Simulation summary

| Crystal | Method | Interfacial spacing d [angstrom] |
|---|---|---|
| Cu(001)–NaTaO3(120) interface | r2SCAN+rVV10 | 1.40 |
| Ag(111)–Y2SiO5(−111) interface | r2SCAN+rVV10 | 2.18 |
| Cd(0001)–ZrC(110) interface | r2SCAN+rVV10 | 2.30 |
| Bi(0001)–SnO(001) interface | r2SCAN+rVV10 | 3.08 |
| Ru(0001) on Ti-ended PbTiO3(100) (tetragonal perovskite structure) | r2SCAN+rVV10 | 2.08 |
| Au(111) on Li2CO3(001) (zabuyelite structure) | r2SCAN+rVV10 | 2.75 |
| Ni(001) on ZrO2(111) (baddeleyite structure) | r2SCAN+rVV10 | 1.43 |
| RuAl(110)–KCl(110) interface | r2SCAN+rVV10 | 2.72 |
| AgMg(110)–baddeleyite-structured ZrO2(001) interface | r2SCAN+rVV10 | 1.69 |
| Rh(111)–CaCO3(10−14) interface | r2SCAN+rVV10 | 2.20 |
| Pd(001)–MgO(110) interface | r2SCAN+rVV10 | 2.15 |
| Pt(111)–ZrO2-terminated BaZrO3(001) interface | r2SCAN+rVV10 | 2.27 |
| Cu(001)–CaO(001) interface | r2SCAN+rVV10 | 2.50 |
| Sn(100) on HfO2(001) (tetragonal zirconia structure) | r2SCAN+rVV10 | 2.58 |
| Pb(111)–ZnWO4(010) interface | r2SCAN+rVV10 | 2.89 |
| NiAl(110)–tetragonal zirconia-structured HfO2(001) interface | r2SCAN+rVV10 | 2.04 |
| Ru(0001) on Al2O3(100) (β-gallia structure) | r2SCAN+rVV10 | 2.43 |
| Ni(001)–AlF3(11−20) interface | r2SCAN+rVV10 | 2.09 |
| In(101)–MgO(110) interface | r2SCAN+rVV10 | 2.45 |
| CoAl(110)–LaAlO3(11−20) interface | r2SCAN+rVV10 | 2.27 |
| Ir(001)–Y2O3(110) interface | r2SCAN+rVV10 | 2.26 |
| Mg(0001) on Hf-ended SrHfO3(101) (orthorhombic perovskite structure) | r2SCAN+rVV10 | 2.07 |
| TiN(001)–polar orthorhombic hafnia-structured ZrO2(100) interface | r2SCAN+rVV10 | 1.88 |
| Pt(001)–LiCl(110) interface | r2SCAN+rVV10 | 2.35 |